Simulation summary

Task: estimate the PBE result for trigonal LaAl2Ga2 (P-3m1, #164).
Answer: calculated density 4.762 g/cm^3, average nearest-neighbor distance 2.700 Å, lattice parameter along the a axis 4.318 Å, c lattice constant 7.175 Å and average distance from the Ga site to its 4 nearest neighbors 2.613 Å

Q: What does PBE+D3(BJ) give for hexagonal MoSeTe (P-6m2, #187) (+2.25% uniaxial deformation along [1-100])?
A: The lowest optical phonon frequency at Γ (imaginary shown as negative) is 30.23 cm⁻¹.

Task: estimate the PBE result for a 2D slab of ZrSSe.
Answer: calculated smallest valence-to-conduction band gap at the same k-point 0.649 eV

Task: estimate the PBE result for monoclinic ordered Hf0.75Zr0.25O2 (C2/m, #12) (ε_biax = -2% in the (001) plane) (remark: doubtful).
Answer: average electron effective mass 0.75 mₑ

Q: What does PBE give for MoCo3 (Pm-3m)?
A: The density of states within about 0.2 eV of the Fermi energy is 0.943 states/eV per atom, the mean magnitude of the group velocity on the Fermi surface is 2.263 10⁵ m/s, the electron spin polarization in an energy window around E_F is -1.31 %, the largest atomic spin magnetic moment is 0.144 μB, the isotropic shear modulus μ (Hill approximation) is 144.6 GPa and the Young's modulus E in the Hill approximation is 365.8 GPa.

Task: estimate the PBEsol result for CoFePt2 (P4/mmm) (remark: not the ground state).
Answer: magnetic moment 0.00 Bohr magnetons per atom

Q: What does LDA give for orthorhombic ordered Sn0.5Ge0.5O2 (Pmn21, #31) (+1.5% uniaxial deformation along [100])?
A: The m_h* (harmonic average over directions) is 1.392 mₑ, the E(ε) − E(0) is 2.405 meV per atom and the uniaxial normal stress (compression negative) is 4.935 GPa.

Q: What does PBE give for orthorhombic Ba2TiPbO6 (Amm2, #38) (under biaxial strain of +3.6% in the (100) plane, other dimensions fixed)?
A: The calculated smallest valence-to-conduction band gap at the same k-point is 1.195 eV.

Task: estimate the GFN1-xTB (tight binding) result for rhombohedral IrNi3Si8 (R-3m, #166) (ε_biax = -2.4% in the (0001) plane) (remark: doubtful: it relaxed to a cell whose proportions differ from the given one's by over 8%).
Answer: E(ε) − E(0) -31.62 meV per atom and half-trace of the in-plane stress tensor (compression negative) 5.341 GPa

Task: estimate the WC+SOC result for monoclinic ZrSn3S6Te2 (Cm, #8) (ε_biax = +3.6% in the (001) plane).
Answer: density of states within about 0.4 eV of the Fermi energy 0.247 states/eV per atom

Q: What does r2SCAN give for Ta (Fm-3m)?
A: The density of states within about 0.2 eV of the Fermi energy is 1.105 states/eV per atom and the mean magnitude of the group velocity on the Fermi surface is 5.829 10⁵ m/s.

Q: What does r2SCAN give for W4S5Se3 (Pm) (+1% biaxial strain in the (001) plane, other dimensions held)?
A: The m_h* (harmonic average over directions) is 0.642 mₑ.

Task: estimate the PET-MAD-S 1.6 (machine-learned potential) result for CsRbPb2F6 (P4/mmm) (remark: without LO-TO splitting).
Answer: highest Γ-point phonon frequency 393 cm⁻¹

Q: What does AM05 give for rhombohedral HfSi6C4Ge3 (R3m, #160)?
A: The formation energy is 0.10 eV atom⁻¹.

Q: What does PET-OMat-S (machine-learned potential) give for SnSi5Ge6 (Pm)?
A: The average volume per atom is 23.1 A^3/atom.

Task: estimate the PBEsol result for trigonal Cd2HgS2Se (P3m1, #156) (remark: doubtful: the gap is so narrow that the bands may be crossed or inverted).
Answer: calculated band gap 0.08 eV

Task: estimate the MACE-MPA-0 (machine-learned potential) result for cubic barium titanate (Pm-3m, #221) (ε_biax = -3% in the (001) plane).
Answer: E(ε) − E(0) 25.23 meV per atom and half-trace of the in-plane stress tensor (compression negative) -10.91 GPa

Task: estimate the PBEsol result for cubic FeCr2Se4 (Fd-3m, #227).
Answer: magnetic moment 0.30 Bohr magnetons per atom

Task: estimate the PBE result for cubic HfPd5 (F-43m, #216).
Answer: calculated density 11.90 g/cm^3, average nearest-neighbor distance 2.744 Å, lattice parameter along the a axis 7.347 Å and average distance from the Hf site to its 16 nearest neighbors 3.080 Å

Q: What does GFN1-xTB (tight binding) give for GaAl4As5 (Cm)?
A: The bulk elastic modulus is 65 GPa.

Task: estimate the PBE result for rock-salt SiC (Fm-3m) (+2.4% uniaxial strain along [111]).
Answer: lattice parameter along the a axis 4.089 Å, calculated density 3.898 g/cm^3, average nearest-neighbor distance 2.044 Å, shortest Si–neighbor distance in the first coordination shell 2.044 Å, maximum first-shell bond length around silicon 2.044 Å and mean lateral strain ε_lat -0.040 %
In the lab, unstrained SiC (phase not stated) shows a density of 3.2 g/cm³ (fibre).

Q: What does PBE give for monoclinic ordered CoGe0.5Si0.5 (P21, #4) (+1.5% uniaxial deformation along [100])?
A: The average volume per atom is 11.8 A^3/atom.

Task: estimate the r2SCAN result for Nb3AsP2 (C2).
Answer: average volume per atom 16.5 A^3/atom

Q: What does PBEsol give for tetragonal Mg3Na2P2S (P4/mmm, #123)?
A: The lattice parameter along the a axis is 3.847 Å, the c lattice constant is 10.14 Å, the calculated density is 2.356 g/cm^3, the average nearest-neighbor distance is 2.613 Å, the shortest Na–neighbor distance in the first coordination shell is 2.720 Å and the maximum first-shell bond length around sodium is 3.283 Å.